First-principles data

- bare W(110) slab, surface W atom (bonded to H and 10 W, and to Si of the adsorbate; level with the adsorbate-free surface's top heavy atom; one of 2 alike) beside reacted SiH2(NEt2)2 (split into C8H21N2Si (on W) and H (on W)), adsorbate coverage of 0.67 per nm²: r2SCAN ΔSCF on r2SCAN+rVV10 geometries (remark: its lab check passed, but had no case like this; other products may be lower) E_B(W 4f7/2) (E_F = 0, calibrated to one experimental line) 31.10 eV, W 4f7/2 BE shift from the substrate signal -0.30 eV, W 4f7/2 core-level shift excluding final-state screening, relative to the same line of the substrate -0.22 eV, final-state (screening) contribution to the W 4f7/2 binding energy shift from the substrate line -0.08 eV